DFT results

According to r2SCAN, orthorhombic Rb2 S2 Sr1 [Ibam, orthorhombic] has a magnetic moment of 0.0 μB/atom.
At the HSE06 level, trigonal I2 Mg5 Se4 [P$\bar{3}$m1, trigonal] shows a theoretical band gap of 2.8 eV.
According to r2SCAN, tetragonal Ba2 Ho1 O6 Ta1 [I4/m, tetragonal] has a formation energy of -3.5 eV/atom.
At the r2SCAN level, KTlO2 [R-3m] shows a formation energy of -1.2 eV/atom.
At the r2SCAN+rVV10 level, perovskite SrHfS$_3$ [Pnma, orthorhombic] shows a magnetic moment of 0.0 μB/atom.
At the r2SCAN+rVV10 level, CaTh2I6 [C2/m] shows a theoretical least direct gap of 0.51 eV.
According to r2SCAN, orthorhombic Ag2 Cd1 O4 [Pbcm, orthorhombic] has a magnetic moment of 0.0 μB/atom.
At the PBE level, Heusler TmAu$_2$In shows a shear modulus of 22 GPa and a Young's modulus of 61 GPa.